{"compound": "gas-phase reaction P(NHtBu)3 → P(NH2)(NHtBu)2 + Me2C=CH2", "method": "PBE0-D3(BJ)", "remark": "not checked against measurements", "heat of reaction at 298 K (ΔH, negative if exothermic) [kJ/mol]": 70.8, "reaction entropy change at 298 K, 1 bar [J/(mol K)]": 208}
{"compound": "aqueous [Ga(H2O)6]³⁺", "system": "octahedral, singlet", "method": "ωB97M-V/SMD//B3LYP-D4 with 12 explicit outer waters", "average total charge on the outer waters (IAO analysis) [e]": 1.04}